r²SCAN gives O interstitial near the amorphous Al2O3/amorphous In3GaZn2O8 interface (6.2 Å from interface 2 inside amorphous In3GaZn2O8, coordinated by 1 In + 2 O in the +2 charge state and by 2 In + 1 Zn in the -2 state) (remark: one site in one model; the glass itself may hold the carrier; the defect moves or rebonds away from this site; not converged with the cell's size; its depth differs with its charge; the same calculation in HSE06 missed its lab check) a thermodynamic charge-state transition energy (0/-2) measured from the valence band top of amorphous In3GaZn2O8 of 0.73 eV.
r2SCAN+rVV10 gives a metal-ferroelectric-metal stack of (001)-oriented P4mm PbTiO3 and Au(001) electrodes at zero bias (16 cation planes, TiO2/PbO terminated (bottom/top), fcc Au electrodes strained to the film, abrupt monodomain model, P pointing toward the top interface, planes counted from the interface P points away from) (remark: not checked against measurements; the electrode is strained by up to 5.7%) a g(EF) for cation layer 7 of 5.3e-06 per eV per cation, a g(EF) for cation layer 8 of 4.3e-06 per eV per cation, a g(EF) for cation layer 9 of 2.1e-06 per eV per cation, a g(EF) for cation layer 10 of 3.5e-05 per eV per cation, a g(EF) for cation layer 11 of 5e-05 per eV per cation and a g(EF) for cation layer 12 of 0.00036 per eV per cation.
PBEsol at r2SCAN's lattice gives oxygen-site chlorine next to a vacancy on the zirconium sublattice (ClO–VZr) in monoclinic zirconia (charge state -1, 3-fold coordinated O site, C1 symmetry) a Cl–O bond length at the defect of 1.668 Å.
PBEsol on HSE06 geometries gives oxygen-site phosphorus (PO) in bixbyite indium oxide in #206 (charge +2, spin 1/2, about C1 symmetry, nucleus: O with 4 In at 2.13 to 2.25 Å, 2.95 Å from the atom with the most spin) (remark: this charge is never the stable one) a ¹⁷O isotropic hyperfine coupling constant of -9.65 MHz, an anisotropic ¹⁷O hyperfine coupling constant b (A∥ = a + 2b) of -8.44 MHz, a nuclear quadrupole coupling constant of ¹⁷O of 1.83 MHz and an atomic spin population (Voronoi partitioning) of 0.054 electrons.